{"compound": "free-standing HfO2 slab (parent phase: polar orthorhombic Pca21, orientation: (110), cation layers: 8)", "system": "polar axis c, with 3 HF taken up on each face per 36 Å² cell", "method": "r2SCAN+rVV10", "remark": "not checked against measurements", "surface stress σ_s parallel to the 5.04 Å side of the cell (+ tensile, − compressive) [N/m]": -0.31, "surface stress τ transverse to the 5.04 Å unit-cell edge (τ > 0 tensile) [N/m]": -0.40, "absolute in-plane shear surface stress parallel to the 5.04 Å cell edge [N/m]": 0.01}
{"compound": "free-standing Hf0.5Zr0.5O2 slab (parent phase: polar orthorhombic Pca21, orientation: (101), cation layers: 4)", "system": "polar axis c, Hf and Zr in alternate planes, with 1 × (OH⁻ added on the positive face and H⁺ added on the negative face) per 37 Å² cell", "method": "r2SCAN+rVV10", "remark": "not checked against measurements", "surface stress σ_s parallel to the 5.04 Å side of the cell (+ tensile, − compressive) [N/m]": 0.10, "surface stress τ transverse to the 5.04 Å unit-cell edge (τ > 0 tensile) [N/m]": 3.08, "absolute in-plane shear surface stress parallel to the 5.04 Å cell edge [N/m]": 0.94}